Calculated properties

orthorhombic FeSiB [Cmcm] by r2SCAN meta-GGA -> width of the photon-energy interval showing hyperbolic behaviour 0.40 eV, chroma in the L*a*b* color space 2, CIELAB L* 72.4, redness (a*) 2, b* 0.0, minimum plasma frequency over polarization directions 3.01 eV
tetragonal Pd3Zn [I4/mmm] by r2SCAN meta-GGA -> width of the photon-energy interval showing hyperbolic behaviour 0.00 eV, chroma in the L*a*b* color space 3, CIELAB L* 83, redness (a*) 0.00, b* 3, minimum plasma frequency over polarization directions 3.95 eV
hexagonal ThCo2Ga3 [P6/mmm] by r2SCAN meta-GGA -> width of the photon-energy interval showing hyperbolic behaviour 0.00 eV, chroma in the L*a*b* color space 9, CIELAB L* 74.8, redness (a*) 1, b* 9, minimum plasma frequency over polarization directions 4.28 eV
hexagonal V2N by r2SCAN meta-GGA -> width of the photon-energy interval showing hyperbolic behaviour 0.00 eV, chroma in the L*a*b* color space 3, CIELAB L* 81, redness (a*) -1, b* 3, minimum plasma frequency over polarization directions 3.26 eV